Computed values

Q: What does r2SCAN meta-GGA give for CuV2O6 (space group P-1)?
A: The electron effective mass is 5.80 m_e.